With rev-vdW-DF2, we obtain for Mg_Rh in Rh(111) (site depth 4.3 Å) a height of the magnesium atom over the uppermost atoms of the pristine surface of -4.34 angstrom, a Mg off-centering distance of 0.00 angstrom, a shortest Mg–Rh distance of 2.70 angstrom, an atoms-in-molecules (AIM) charge of magnesium of 1.52 e and a maximum host-atom displacement Δr_max of 0.05 angstrom.